Computed values

Q: What does RPBE//rev-vdW-DF2 give for conversion of adsorbed Mo((CH3)3CN)2(N(CH3)2)2 into Mo((CH3)3CN)2(CH3NCH2)(N(CH3)2) and an H atom, both adsorbed, on molybdenum (321) precovered by 7.8 O atoms per square nanometre (slab cell with a surface area of 1.67 nm²) (remark: the layer rearranges into a higher form than its reference, and a lower one may exist; the clean surface's value is doubtful)?
A: The TS energy shift, covered minus clean surface, gas-referenced is 2.34 eV.

Q: What does HSE06 on r2SCAN geometries give for 2H-CdS (P6₃mc) with Cl substituting for 2.78% of the S, 5.5×10²⁰ cm⁻³ (ordered neutral dopants, r2SCAN+rVV10 lattice parameters of the pristine host, spin-orbit coupling neglected) (remark: not checked against measurements)?
A: The rms electron–impurity matrix element times supercell volume at momentum transfer 0.47 Å⁻¹, 0.85 eV from the band edge is 66 eV Å³.

Task: estimate the DFT-LDA result for AlN:Sr,Ti (8.33 and 8.33 cat%, respectively), layered hexagonal structure with the layers fixed flat (fully relaxed, single Al40Sr4Ti4N48 SQS) (remark: not checked against measurements).
Answer: lattice parameter a 3.364 Å and c 4.251 Å

Task: estimate the r2SCAN+rVV10 result for the etch step (*O)SiF3 + CHF3(g) → *OCHF2 + SiF4(g) (CHF3 breaking the last Si-O back bond; once the site has reacted with 2 HF) on amorphous SiO2 with 4.1 OH per nm² (at the Si that starts bonded to F at 1.56, F at 1.57, F at 1.57 and O at 1.60 Å, whose 1.60 Å bond breaks, 1.45 nm² cell) (remark: one patch of a glass that a learned potential made; one site of one small amorphous model; the saddle may be that of another motion; the surface is metastable, as it has a lower form).
Answer: zero-point vibrational energy (ZPVE) correction to the barrier height from the adsorbed state -0.06 eV and ZPE correction to the transition-state energy relative to the separated reactants -0.03 eV

Q: What does r2SCAN meta-GGA give for AlN:Zn,Zr (16.7 and 16.7 cat%, respectively), layered hexagonal structure with the layers fixed flat (film constrained in plane to the (0001) net of the wurtzite phase, equibiaxial strain -1%, alloy modeled by one Al32Zn8Zr8N48 SQS) (remark: not checked against measurements)?
A: The lattice parameter a is 3.193 Å and the c is 4.740 Å.

Q: What does ωB97X-D3(BJ) give for the protolytic elimination of CH4 from SiCl(CH3)3 + CH3SH to form SiCl(CH3)2(SCH3) in the gas phase?
A: The entropy of activation at 298 K with respect to the free reactants (singlet channel, 1 bar standard state) is -168.0 J/(mol K) and the zero-point vibrational energy contribution to the enthalpy of activation from separated reactants along the singlet path is 1.7 kJ/mol.

Q: What does optB88-vdW//rev-vdW-DF2 give for the reaction Al(N(CH3)2)* + H* → Al* + HN(CH3)2* on Al/Ru-terminated RuAl(110) (remark: the same calculation in rev-vdW-DF2 missed its lab check; the saddle is only one stage's, and another may be higher; DFT didn't follow the whole path)?
A: The activation energy relative to the separately adsorbed reactants is 1.28 eV.

Q: What does HSE06 on r2SCAN+rVV10 geometries give for t-phase Hf0.5Zr0.5O2 (space group P42/nmc) with 3.12 cation% Si and 3.12 cation% Ce (fully relaxed, single Hf15Zr15SiCeO64 SQS) (remark: the same calculation in r2SCAN+rVV10 missed its lab check; the tetragonal cell is distorted, and is tetragonal only on average)?
A: The E − E_Pca2_1 is -7.2 meV per formula unit.

Task: estimate the HSE06 on r2SCAN geometries result for substitutional As on the Si site at the C core of the basal 90° Shockley partial dislocation in SiC in P6_3mc, #186 (4H polytype, Burgers vector 1/3⟨1-100⟩, line along ⟨11-20⟩, glide plane (0001), core structure: glide set, with the single-period reconstruction, one defect per 12.3 Å of line) (remark: the same calculation in r2SCAN missed its lab check in Si; the clean core has a lower form, which was corrected for).
Answer: dislocation binding energy of the defect with charge +1, positive if attractive 0.25 eV

Task: estimate the HSE06 on r2SCAN geometries result for a Zn atom (neighbours O at 1.90, 1.94, 2.01 and 2.04 Å; nearest metal In at 3.08 Å; 3.99 Å from the defect) at an O vacancy holding one H (charge 0; as H on metal; the missing O was bonded to 3 In; nearest metals In at 2.3 Å, In at 2.3 Å, In at 3.0 Å, Zn at 3.2 Å and Ga at 3.2 Å) in InGaZnO4 (amorphous, low density, 4.75 g/cm³) (remark: a learned potential made the glass; this form is never the stable one in HSE06).
Answer: Ns↑ − Ns↓ in the atom's PAW sphere 0.001 electrons, p-projected spin density integrated over the atomic PAW sphere 0.001 electrons and d contribution to the atomic spin moment inside the PAW sphere 0.002 electrons

Q: What does DD-RSH-CAM give for Rh on B's site in cubic BAs in F-43m?
A: The free-to-bound emission linewidth at 300 K (electron capture in charge state +1) is 0.36 eV.

Task: estimate the RPBE result for diffusion of the pair of substitutional As and a vacancy on Si sites along the (112)[1-10] symmetric tilt grain boundary in C11b MoSi2 (remark: not checked against measurements).
Answer: migration barrier along [1-10] 2.08 eV, migration barrier along [11-1] 2.61 eV, excess migration barrier over bulk for the easiest direction 1.25 eV and migration barrier in the easiest direction minus the bulk's, plus the segregation energy -0.52 eV

Task: estimate the DD-PBE0 on HSE06 geometries result for a Rh_Zn center in B4 ZnO (charge +2, spin 1/2, about Cs symmetry, nucleus: O with 1 Rh at 1.93 Å and 3 Zn at 2.00 to 2.09 Å, 1.93 Å from the atom with the most spin, mean of 2 alike).
Answer: isotropic hyperfine interaction with the oxygen-17 nucleus -34.3 MHz, ¹⁷O dipolar hyperfine coupling T (A∥ = a_iso + 2T) -23.0 MHz, e²qQ/h for ¹⁷O 5.08 MHz and net unpaired spin inside the atomic Voronoi polyhedron 0.129 electrons

Q: What does RPBE on rescaled r2SCAN geometries give for Ar bound to the C vacancy in Ti2AlC in P6_3/mmc, #194 (6 Ti neighboring Ar, counting the cost of forming the C vacancy, chemical potentials from gas-phase Ar and elemental C) (remark: not checked against measurements)?
A: The solution energy E_sol excluding zero-point energy is 9.00 eV and the zero-point-corrected dissolution energy (zero-point term from r²SCAN) is 9.06 eV.

Task: estimate the r2SCAN meta-GGA result for substitutional sodium on an titanium site in a-Ti38B25N37 (arithmetic mean over sites) (remark: not checked against measurements; a learned potential made the glass).
Answer: E_sub (vs. bulk Na and bulk Ti) 2.55 eV

Task: estimate the DFT (PBEsol) result for AlAs in F-43m, #216 (under uniaxial strain perpendicular to (110), in-plane lattice parameters fixed).
Answer: true stress in tension at 18% strain 14.6 GPa, true stress in tension at 21% strain 15.4 GPa, true stress in tension at 24% strain 15.9 GPa, true stress in tension at 27% strain 16.0 GPa, true stress in tension at 30% strain 15.9 GPa and true stress in tension at 33% strain 15.6 GPa

Task: estimate the PBEsol ΔSCF on r2SCAN+rVV10 geometries result for a surface O atom (bonded to O and 3 Ti; 1.8 Å below the adsorbate-free surface's top heavy atom) beside reacted F2 (split into 2 × F (on Ti)) on surface-hydroxylated anatase TiO2(001) (4.7 OH_t/nm²) (0.78 nm⁻² coverage) (remark: its lab check passed, but had no case like this; the real surface's full reconstruction is left out; other products may be lower; less sure, as electrons probably drifted into a level that the hole pulls down).
Answer: O 1s binding energy (referenced to the vacuum level of the adsorbate-free surface, calibrated to one measured line) 538.51 eV and EB(O 1s) − EB(substrate O 1s) 2.82 eV

Q: What does transition-state theory with Eckart tunneling on ωB97M-V//ωB97X-D3(BJ) give for the homogeneous gas reaction SiHCl3 + GeH2 → GeH3SiCl3 (bond insertion) (remark: this method missed its lab check on rates; a lower saddle may exist; overstated, as the saddle lies below the reactants; may be far slower at low pressure)?
A: The log10(k∞/k_coll) at 100 °C is -4.2, the log10(k∞/k_coll) at 200 °C is -4.2, the log10(k∞/k_coll) at 300 °C is -4.2 and the log10(k∞/k_coll) at 400 °C is -4.2.

Task: estimate the r2SCAN+rVV10 result for an O atom (bonded to O and 3 Zr of the surface) of adsorbed atomic O on hydroxylated m-ZrO2(-111) slab with 4.5 bridge-bonded OH per nm² of surface (0.75 nm⁻² coverage) (remark: a bond of the surface opens).
Answer: O–O bond length to the surface 1.48 Å, shortest O–Zr_surf bond distance 2.19 Å, max. O-Zr bond length (adsorbate-substrate) 2.29 Å and height above the topmost non-hydrogen atom of the adsorbate-free surface -1.7 Å

Q: What does rev-vdW-DF2 give for the reaction CoCp(CO)2* → CoCp(CO)* + CO* on Si-terminated CoSi2(111) precovered with 6.1 Co per nm² (slab cell with a surface area of 1.49 nm²)?
A: The breaking Co-C bond distance at the TS is 2.88 Å, the ν_imag of the transition state (magnitude, slab frozen) is 77 cm-1, the q_Bader(ads) at the TS is -0.35 e and the ZPVE correction to the forward barrier height is 0.00 eV.

Task: estimate the one-shot HSE06 on r2SCAN+rVV10 orbitals and geometries result for an unsupported GaN(110) film (NaCl structure, Fm-3m, 10 cation layers) ((2×2) cell, 3 H2O(ads)/50 Å² on each side) (remark: not checked against measurements).
Answer: E_parent − E_wurtzite, wurtzite being P63mc 971.7 meV per cation

Task: estimate the DD-PBE0 on HSE06 geometries result for Ge_Al-C_Al in α-Al2O3 in R-3c, #167 (charge -1, spin 1/2, about C3 symmetry, nucleus: O with 3 Al at 1.84 to 1.93 Å and 1 Ge at 1.89 Å, 1.89 Å from the atom with the most spin, mean of 3 alike) (remark: this charge is never the stable one).
Answer: isotropic hyperfine interaction with the oxygen-17 nucleus -84.0 MHz, ¹⁷O dipolar hyperfine coupling T (A∥ = a_iso + 2T) -17.5 MHz, e²qQ/h for ¹⁷O 1.95 MHz and net unpaired spin inside the atomic Voronoi polyhedron 0.101 electrons

Q: What does r2SCAN on r2SCAN+rVV10 geometries give for a surface O atom (bonded to 2 Hf, and to Al of the adsorbate; 0.4 Å below the adsorbate-free surface's top heavy atom) beside reacted AlCl3 (split into AlCl2 (on Hf and O) and Cl (on Hf)) on hydroxylated m-HfO2(001) slab with 7.6 bridge-bonded OH per nm² of surface (0.95 nm⁻² coverage) (remark: other products may be lower)?
A: The O Bader charge (ground state) is -1.41 e and the atoms-in-molecules (AIM) charge on O with the core vacancy present and its charge counted is -0.84 e.

Task: estimate the rev-vdW-DF2 with HSE06 band edges result for an I_S center in 3R-MoS2 (site 3a, first shell 3 × Mo at 2.40 Å on average, μi = μi(elemental)) (remark: not converged with the cell's size; not checked against measurements).
Answer: defect formation energy at mid-gap 2.21 eV and defect charge state q (EF at midgap) 1 e